Calculated properties

With r²SCAN+rVV10, we obtain for an isolated slab with 8 metal-atom layers built from bulk ferroelectric Pca21 HfO2 in the (010) orientation (polar axis c, in-plane lattice relaxed, with areas as cut, bare) (remark: not checked against measurements; the k-mesh can miss a band edge) an electron affinity (from the bulk band edge, mean of both faces) of 2.87 eV.

Calculations on a substrate-free ZrO2 film 8 cation layers thick, cut parallel to the (110) plane of the monoclinic P21/c crystal (with 1 HF taken up on each face per 39 Å² cell) with r²SCAN+rVV10 (remark: not checked against measurements; sensitive to the arrangement of H; the k-mesh can miss a band edge) yield an electron affinity (from the bulk band edge, mean of both faces) of 3.50 eV.

Calculations on an isolated slab with 8 metal-atom layers built from bulk ferroelectric Pca21 Hf0.5Zr0.5O2 in the (011) orientation (polar axis c, Hf and Zr in alternate planes, with 2 H2O taken up on each face and 1 × (H⁺ taken off on the positive face and H⁺ added on the negative face) per 37 Å² cell) with one-shot HSE06 on r²SCAN+rVV10 orbitals and geometries (remark: not checked against measurements; sensitive to the arrangement of H; the k-mesh can miss a band edge) yield an electron affinity (from the bulk band edge, polarization's positive face) of 2.42 eV and an electron affinity (from the bulk band edge, polarization's negative face) of 1.06 eV.